With DFT-HSE06, we obtain for sulfur incorporated on the selenium sublattice (site 1 of 3) in a sheet of ordered WSe1.5Te0.5 (5.56% S doping) (remark: doubtful: the step to a band edge, which was taken from another method's bands, may not hold here) a computed widest DOS gap near the Fermi level E_F of 0.445 eV and a computed HOMO-LUMO gap of 0.445 eV.
With DFT-HSE06, we obtain for Sn substituting for Al (site 3 of 3) in GaAlAs2 (P3m1) (1 in 9) (remark: doubtful) a computed widest DOS gap near the Fermi level E_F of 1.113 eV and a total spin moment per cell of 0.994 μ_B.